Simulation summary

PBEsol on HSE06 geometries run on MgO [Fm-3m], Ti on Mg's site next to a vacancy of O, charge +1, spin 1/2, about C2v symmetry, nucleus: Mg with 5 O at 2.06 to 2.10 Å, 4.23 Å from the atom with the most spin finished: quadrupole coupling eQVzz/h of ²⁵Mg = 3.39 MHz, net spin on the atom (in its Voronoi cell) = -0.013 electrons